First-principles data

triclinic Fe8HfSe15 (space group P1, #1) by DFT-r2SCAN → volumetric mass density 5.52 g/cm3, energy relative to competing phases 187 meV atom⁻¹, cohesive energy per atom 3.73 eV atom⁻¹
orthorhombic YMoO3 (space group Pnma, #62) by DFT-r2SCAN → volumetric mass density 6.37 g/cm3, energy relative to competing phases 148 meV atom⁻¹, cohesive energy per atom 6.46 eV atom⁻¹
rhombohedral Rh3Cu2 (space group R-3m, #166) by DFT-r2SCAN → volumetric mass density 11.12 g/cm3, energy relative to competing phases 53 meV atom⁻¹, cohesive energy per atom 4.77 eV atom⁻¹, total DOS at the Fermi energy 1.13 per eV per atom
rhombohedral YZn2FeTi2(PO4)6 (space group R3, #146) by r2SCAN+U → volumetric mass density 3.48 g/cm3, energy relative to competing phases 57 meV atom⁻¹
chalcopyrite BeGeN2 by DFT-r2SCAN → volumetric mass density 4.95 g/cm3, energy relative to competing phases -158 meV atom⁻¹, cohesive energy per atom 5.07 eV atom⁻¹
tetragonal Ca5Ni2Sb (space group I4/mcm, #140) by DFT-r2SCAN → volumetric mass density 3.38 g/cm3, energy relative to competing phases 53 meV atom⁻¹, cohesive energy per atom 3.19 eV atom⁻¹, total DOS at the Fermi energy 0.51 per eV per atom
tetragonal Ni6SiS2 (space group I-4m2, #119) by DFT-r2SCAN → volumetric mass density 6.79 g/cm3, energy relative to competing phases 29 meV atom⁻¹, cohesive energy per atom 4.68 eV atom⁻¹, total DOS at the Fermi energy 0.59 per eV per atom
tetragonal HoZrSb (space group I4/mmm, #139) by r2SCAN+rVV10 → volumetric mass density 8.47 g/cm3, energy relative to competing phases -17 meV atom⁻¹, total DOS at the Fermi energy 0.93 per eV per atom
SC16 GaAs (space group Pa-3) by DFT-r2SCAN → volumetric mass density 5.70 g/cm3, energy relative to competing phases 164 meV atom⁻¹, cohesive energy per atom 3.14 eV atom⁻¹, total DOS at the Fermi energy 0.00 per eV per atom; vs measured: GaAs (ZnS type, F-43m): cohesive energy 146 kcal/mol (atomization enthalpy at 298 K, thermochemical cycle); GaAs (cubic, F-43m): density 5.32 g/cm³ (298 K)
orthorhombic Tm5Rh2In4 (space group Pbam, #55) by DFT-r2SCAN → volumetric mass density 9.95 g/cm3, energy relative to competing phases -6 meV atom⁻¹, total DOS at the Fermi energy 0.47 per eV per atom
tetragonal Ni24Ge8C (space group P4/mmm, #123), no spin by DFT-r2SCAN → volumetric mass density 9.17 g/cm3, cohesive energy per atom 4.69 eV atom⁻¹, total DOS at the Fermi energy 0.522 per eV per atom
cubic ThAl3 (space group Pm-3m, #221) by DFT-r2SCAN → volumetric mass density 6.02 g/cm3, energy relative to competing phases 128 meV atom⁻¹, cohesive energy per atom 4.48 eV atom⁻¹, total DOS at the Fermi energy 0.48 per eV per atom; vs measured: ThAl3 (hexagonal, P63/mmc): density 6.14 g/cm³ (powder, experimental density; X-ray density is identical)
hexagonal Pd7B3 (space group P6_3mc, #186) by DFT-r2SCAN → volumetric mass density 10.47 g/cm3, energy relative to competing phases 26 meV atom⁻¹, cohesive energy per atom 4.97 eV atom⁻¹, total DOS at the Fermi energy 0.35 per eV per atom
tetragonal praseodymium arsenate (space group I4_1/a, #88) by DFT-r2SCAN → volumetric mass density 5.97 g/cm3, energy relative to competing phases -226 meV atom⁻¹
Ca2PtO4 (space group Cmmm) by DFT-r2SCAN → volumetric mass density 5.59 g/cm3, energy relative to competing phases 6 meV atom⁻¹, cohesive energy per atom 5.22 eV atom⁻¹
orthorhombic strontium plumbate by r2SCAN+rVV10 → volumetric mass density 7.77 g/cm3, energy relative to competing phases -34 meV atom⁻¹, cohesive energy per atom 4.69 eV atom⁻¹; vs measured: density 7.828 g/cm³ (perovskite, from unit-cell volume)
iron aluminate spinel by DFT-r2SCAN → volumetric mass density 4.29 g/cm3, energy relative to competing phases 49 meV atom⁻¹, cohesive energy per atom 6.04 eV atom⁻¹; vs measured: density 4.265 g/cm³ (hercynite, spinel, 298 K, X-ray diffraction)
monoclinic Ge5Te6 (space group C2/m, #12) by DFT-r2SCAN → volumetric mass density 5.50 g/cm3, energy relative to competing phases 59 meV atom⁻¹, cohesive energy per atom 3.00 eV atom⁻¹
cubic NaCaIrH6 (space group F-43m, #216) by DFT-r2SCAN → volumetric mass density 4.70 g/cm3, energy relative to competing phases -59 meV atom⁻¹, cohesive energy per atom 3.35 eV atom⁻¹
tetragonal FeAlSi (space group I4mm, #107) by DFT-r2SCAN → volumetric mass density 5.08 g/cm3, energy relative to competing phases 38 meV atom⁻¹, cohesive energy per atom 4.55 eV atom⁻¹, total DOS at the Fermi energy 0.18 per eV per atom
orthorhombic YIrCu (space group Pnma, #62) by r2SCAN+rVV10 → volumetric mass density 10.68 g/cm3, energy relative to competing phases 98 meV atom⁻¹, cohesive energy per atom 5.85 eV atom⁻¹, total DOS at the Fermi energy 0.48 per eV per atom
tetragonal Ti8CoOs3 (space group P4/mmm, #123) by DFT-r2SCAN → volumetric mass density 9.26 g/cm3, energy relative to competing phases 52 meV atom⁻¹, cohesive energy per atom 6.00 eV atom⁻¹, total DOS at the Fermi energy 0.95 per eV per atom
Zr2V2FeCo (space group P21/m) by DFT-r2SCAN → volumetric mass density 7.13 g/cm3, energy relative to competing phases 39 meV atom⁻¹, cohesive energy per atom 5.14 eV atom⁻¹, total DOS at the Fermi energy 0.84 per eV per atom
triclinic Li6V2O7 (space group P-1, #2) by r2SCAN+rVV10 → volumetric mass density 3.22 g/cm3, energy relative to competing phases 34 meV atom⁻¹, cohesive energy per atom 5.08 eV atom⁻¹